First-principles data

Compound, Space group, Method, Remark, Mixing energy relative to Pb2CdO2Cl2 and Pb2CdO2Br2 in the C2/m structure [meV atom⁻¹]
Pb2CdO2BrCl, "P-1, triclinic", optB86b-vdW, doubtful: it includes the strain energy of another functional's geometry, 1.756